Calculated properties

We ran Boltzmann equation in r2SCAN+U on DyMoO3 (space group #62) (temperature: 300) and found that its mean relative phonon linewidth at room temperature (r2SCAN+U) is 7.0 % and its κC/(κP + κC) at room temperature (r2SCAN+U phonon BTE) is 29.00 %.
When manganese metavanadate (MnV2O6) (space group #12) (temperature: 300) is calculated with Boltzmann equation in r2SCAN+U, the mean relative phonon linewidth at room temperature (r2SCAN+U) is 4.3 % and the κC/(κP + κC) at room temperature (r2SCAN+U phonon BTE) is 14.79 %.
When Bi3Ni2MnO3(PO4)3 (space group #2) (temperature: 300) is calculated with Boltzmann equation in r2SCAN+U, the mean relative phonon linewidth at room temperature (r2SCAN+U) is 2.2 %.
When CaCo6O12 (space group #2) (temperature: 300) is calculated with Boltzmann equation in r2SCAN+U, the mean relative phonon linewidth at room temperature (r2SCAN+U) is 0.6 %.
We ran Boltzmann equation in r2SCAN+U on Lu2Mo2O7 (space group #88) (temperature: 300) and found that its mean relative phonon linewidth at room temperature (r2SCAN+U) is 22.6 %.
When ZnFeO2 (space group #115) (temperature: 300) is calculated with Boltzmann equation in r2SCAN+U, the mean relative phonon linewidth at room temperature (r2SCAN+U) is 2.6 % and the κC/(κP + κC) at room temperature (r2SCAN+U phonon BTE) is 1.86 %.
When LaMoO3 (space group #62) (temperature: 300) is calculated with Boltzmann equation in r2SCAN+U, the mean relative phonon linewidth at room temperature (r2SCAN+U) is 2.2 % and the κC/(κP + κC) at room temperature (r2SCAN+U phonon BTE) is 7.00 %.
When KHf2V3O12 (space group #167) (temperature: 300) is calculated with Boltzmann equation in r2SCAN+U, the mean relative phonon linewidth at room temperature (r2SCAN+U) is 11.1 %.
We ran Boltzmann equation in r2SCAN+U on Cs7TlNi8Cr12O48 (space group R3) (temperature: 300) and found that its mean relative phonon linewidth at room temperature (r2SCAN+U) is 3.3 % and its r2SCAN+U coherence fraction κC/(κP + κC) at room temperature is 55 %.
When rutile-type vanadium(II) fluoride (temperature: 300) is calculated with Boltzmann equation in r2SCAN+U, the mean relative phonon linewidth at room temperature (r2SCAN+U) is 1.5 % and the κC/(κP + κC) at room temperature (r2SCAN+U phonon BTE) is 2.00 %.
We ran Boltzmann equation in r2SCAN+U on Na2BiNi2V3O12 (space group #142) (temperature: 300) and found that its mean relative phonon linewidth at room temperature (r2SCAN+U) is 3.8 % and its r2SCAN+U coherence fraction κC/(κP + κC) at room temperature is 50 %.
We ran Boltzmann equation in r2SCAN+U on vanadyl sulfate (VO(SO4)) (space group #5) (temperature: 300) and found that its mean relative phonon linewidth at room temperature (r2SCAN+U) is 1.2 % and its κC/(κP + κC) at room temperature (r2SCAN+U phonon BTE) is 5.69 %.
When CsK2Na3Mo6O12 (space group #164) (temperature: 300) is calculated with Boltzmann equation in r2SCAN+U, the mean relative phonon linewidth at room temperature (r2SCAN+U) is 1.4 % and the κC/(κP + κC) at room temperature (r2SCAN+U phonon BTE) is 3.88 %.
When La3Ni2TaO9 (space group #14) (temperature: 300) is calculated with Boltzmann equation in r2SCAN+U, the mean relative phonon linewidth at room temperature (r2SCAN+U) is 2.7 % and the r2SCAN+U coherence fraction κC/(κP + κC) at room temperature is 22 %.
When Cu3MoO6 (space group Pa-3) (temperature: 300) is calculated with Boltzmann equation in r2SCAN+U, the mean relative phonon linewidth at room temperature (r2SCAN+U) is 5.8 % and the r2SCAN+U coherence fraction κC/(κP + κC) at room temperature is 35 %.
We ran Boltzmann equation in r2SCAN+U on BaCr2VO6 (space group #36) (temperature: 300) and found that its mean relative phonon linewidth at room temperature (r2SCAN+U) is 1.3 % and its κC/(κP + κC) at room temperature (r2SCAN+U phonon BTE) is 4.35 %.